First-principles data

rhombohedral YOF (R3̄m), without spin polarization; HSE06+D3; theoretical least direct gap: 6.67 eV; density: 5.23 g/cm³; vs lab value: YOF (phase not stated): density 5.18 g/cm³
FeCO3 (C2/c); r2SCAN+U; largest altermagnetic splitting: 0.11 eV; mean altermagnetic splitting: 0.025 eV; lead of the best altermagnetic order over the best other: 2.2 meV per magnetic atom
FeI2 (P42/nmc); r2SCAN+rVV10; density: 4.76 g/cm³; energy above competing phases: 61 meV/atom; cohesive energy: 2.90 eV/atom; vs lab value: FeI2 (P-3m1): density 5.3 g/cm³, cohesive energy 2.47 eV per atom (heats of formation)
rhombohedral LuCr₃Se₆ (R3̄); r2SCAN+rVV10; magnetic moment: 0.90 μB per atom